DFT results

Compound; Symmetry; Functional; Remark; Formation enthalpy [eV atom⁻¹]
Ca1 Cd2 La1; Fm-3m; optB88-vdW; -; -0.43
Al3 V1 Zr2; R-3m; TM; doubtful: it includes the strain energy of another functional's geometry; -0.44
Sb2OSSe; C2/m; rVV10; -; -0.68
Br1 I3 O4 Sc4; Cm; rVV10; -; -2.88
Mg3Y3Zn2Al; P-62m; AM05; doubtful: it relaxed to a cell whose proportions differ from the given one's by over 8%; -0.24
Bi1 Ca4 O1 P1; I4mm; rSCAN; doubtful: it includes the strain energy of another functional's geometry; -1.80
Mg3 Nd1; Fm-3m; r2SCAN meta-GGA; -; -0.08
Sc2GaN3; Pmmn; HSE06 hybrid DFT; doubtful: it includes the strain energy of another functional's geometry; -1.43
Ca1 Sr2; R-3m; r2SCAN meta-GGA; -; 0.03
YAu4Ag2; I4/mmm; r2SCAN meta-GGA; -; -0.42
Sn2 V5 Zr1; P-4m2; r2SCAN+SOC; doubtful: it includes the strain energy of another functional's geometry; -0.07
Ag1 Cl4 Cs5; I4/mmm; r2SCAN meta-GGA; -; -1.75